{"compound": "silicon diffusion via Si⁰-Si²⁺-O at the +1.4% strained SiO2/Si(001) interface (model B, entry 46, Si-Si bond length 2.34 Å, Si-O-Si bond angle 150°)", "method": "r2SCAN (VASP, relaxed, arrangements: 6, force limit: 0.015, mesh: 4)", "defect formation energy E_form, taking the atom in crystalline silicon as the reference [eV]": 4.43}
{"compound": "As atom jumping along the 146° Si³⁺–O–Si³⁺ linkage at site 21 of a roughened Si(001)–SiO2 interface", "method": "HSE06 (CP2K, on relaxed structures, arrangements: 3, cutoff ry: 1400, force limit: 0.02)", "defect formation energy E_form, taking the atom in crystalline silicon as the reference [eV]": 3.79}